Formula	Method	Remark	Result
a-Si64C17N14O5 (2.610 g/cc)	r²SCAN+rVV10	a learned potential made the glass	elastic modulus (E) 175 GPa; mean nearest-neighbour bond distance 2.039 Å; formation energy per atom -0.247 eV per atom; mean normal stress (positive in compression) -3.4 GPa
amorphous Si93N7 at 2.383 g/cm³	r²SCAN+rVV10	a learned potential made the glass	elastic modulus (E) 122 GPa; mean coordination 3.92; mean nearest-neighbour bond distance 2.294 Å; formation energy per atom 0.135 eV per atom; mean normal stress (positive in compression) 0.31 GPa
a-Si70N22H8 (2.144 g/cc)	r²SCAN+rVV10	a learned potential made the glass	elastic modulus (E) 100 GPa; mean coordination 3.68; mean nearest-neighbour bond distance 2.147 Å; formation energy per atom -0.151 eV per atom; mean normal stress (positive in compression) -3.6 GPa
a-Si88H12 (2.099 g/cc)	r²SCAN+rVV10	a learned potential made the glass	elastic modulus (E) 94.2 GPa; mean coordination 3.98; mean nearest-neighbour bond distance 2.366 Å; formation energy per atom 0.246 eV per atom; mean normal stress (positive in compression) -1.0 GPa
a-Si61N39 (2.836 g/cc)	r²SCAN+rVV10	a learned potential made the glass	elastic modulus (E) 188 GPa; mean coordination 3.61; mean nearest-neighbour bond distance 1.954 Å; formation energy per atom -0.570 eV per atom; mean normal stress (positive in compression) 2.3 GPa
amorphous Si78H22 at 1.962 g/cm³	r²SCAN+rVV10	a learned potential made the glass	elastic modulus (E) 74.9 GPa; mean coordination 4.00; mean nearest-neighbour bond distance 2.359 Å; formation energy per atom 0.221 eV per atom; mean normal stress (positive in compression) -0.22 GPa
a-Si56N39O5 (2.488 g/cc)	r²SCAN+rVV10	a learned potential made the glass	elastic modulus (E) 162 GPa; mean coordination 3.46; mean nearest-neighbour bond distance 1.921 Å; formation energy per atom -0.805 eV per atom; mean normal stress (positive in compression) -4.2 GPa
amorphous C53H47 at 1.831 g/cm³	r²SCAN+rVV10	a learned potential made the glass	elastic modulus (E) 115 GPa; mean coordination 3.45; mean nearest-neighbour bond distance 1.472 Å; formation energy per atom 0.0992 eV per atom; mean normal stress (positive in compression) 10 GPa
a-Si50N50 (3.029 g/cc)	r²SCAN+rVV10	a learned potential made the glass	elastic modulus (E) 256 GPa; mean nearest-neighbour bond distance 1.834 Å; formation energy per atom -0.855 eV per atom; mean normal stress (positive in compression) -0.46 GPa
a-Si (2.332 g/cc)	r²SCAN+rVV10	a learned potential made the glass	elastic modulus (E) 125 GPa; mean coordination 3.99; mean nearest-neighbour bond distance 2.353 Å; formation energy per atom 0.237 eV per atom; mean normal stress (positive in compression) 0.65 GPa
a-B76H24 (2.136 g/cc)	r²SCAN+rVV10	a learned potential made the glass	elastic modulus (E) 271 GPa; mean coordination 6.17; mean nearest-neighbour bond distance 1.767 Å; formation energy per atom 0.131 eV per atom; mean normal stress (positive in compression) 10 GPa
a-Si46C15N39 (2.972 g/cc)	r²SCAN+rVV10	a learned potential made the glass	elastic modulus (E) 279 GPa; mean nearest-neighbour bond distance 1.823 Å; formation energy per atom -0.666 eV per atom; mean normal stress (positive in compression) -6.1 GPa